Calculated properties

## additional C atom in a-W36Si14N50, in one cell, at the most stable site, with nearby atoms Si 1.88, W 2.07, W 2.16, W 2.16, W 2.26 Å away
DFT (r2SCAN) results
remark: a most stable site has a host atom moved to another place, and a lower one may have been missed; a learned potential made the glass
vibrational frequency ν_min of C (lowest of 3 modes, fixed host): 544 1/cm
C vibrational frequency (host atoms fixed, middle of three modes): 580 1/cm
wavenumber of the highest of three localised carbon modes in a rigid host: 786 1/cm

## transition state for carbon diffusion into ferromagnetic cobalt(0001), θ_C = 2.1 atoms/nm², between the lowest energy minima in the depth ranges 0–2.15 Å and 2.15–4.3 Å
rev-vdW-DF2 results
lower of the two C vibrational frequencies perpendicular to the path (host atoms fixed): 748 1/cm
wavenumber ν̃ of the higher of two localised C modes across the path in a static lattice: 762 1/cm

## atomic C on the stepped Ru(10-15) surface, carbon in the energetically favored site, area density 1.0 nm⁻²
rev-vdW-DF2 results
vibrational wavenumber of C in the frozen host (lowest of its three modes): 342 1/cm
middle of the three vibrational frequencies of C (host atoms fixed): 470 1/cm
wavenumber ν̃ of the highest of three localised carbon vibrations in a static lattice: 499 1/cm